Calculated properties

Task: estimate the r2SCAN molecular dynamics result for the recoil ejection of SiCl from the surface of Si<sub>0.5</sub>Ge<sub>0.5</sub>(100)-(2×1) with one H on each dimer atom, then H replaced by Cl at 1.6 per nm² (T = 0 K, supercell area 1.22 nm², one trajectory following a 8.05 eV outward normal recoil of the whole SiCl species, with its Si atom 1.94 Å deeper than the topmost atom and 3 Si–Ge bonds to the surface).
Answer: force on SiCl at 10.32 fs (positive back toward the surface) 3.20 eV/Å, force on SiCl at 23.74 fs (positive back toward the surface) 4.17 eV/Å, force on SiCl at 36.57 fs (positive back toward the surface) 2.44 eV/Å, force on SiCl at 54.17 fs (positive back toward the surface) 1.67 eV/Å, force on SiCl at 73.97 fs (positive back toward the surface) 1.23 eV/Å and force on SiCl at 98.17 fs (positive back toward the surface) 0.85 eV/Å

Q: What does r2SCAN molecular dynamics give for the recoil ejection of SiCl from the surface of α-cristobalite SiO2(101) with 4.9 Cl per nm² (kick along the outward normal to the group SiCl as a whole, which has 3 Si-O bonds to the surface and whose Si lies 1.88 Å below the highest atom, 1.63 nm² cell at 0 K, one trajectory after a recoil of 39.05 eV)?
A: The force on SiCl at 4.97 fs (positive back toward the surface) is 9.79 eV/Å, the force on SiCl at 10.02 fs (positive back toward the surface) is 11.86 eV/Å, the force on SiCl at 15.19 fs (positive back toward the surface) is 7.35 eV/Å, the force on SiCl at 21.38 fs (positive back toward the surface) is 3.68 eV/Å, the force on SiCl at 27.75 fs (positive back toward the surface) is 2.89 eV/Å and the force on SiCl at 33.41 fs (positive back toward the surface) is 2.85 eV/Å.